DFT results

DFT-LDA run on Cu3In2FeS6 [C2] (remark: not the ground state; doubtful: it includes the strain energy of another functional's geometry) finished: mixing energy relative to CuInS2 and CuFeS2 in the P-4m2 structure = 34.24 meV per atom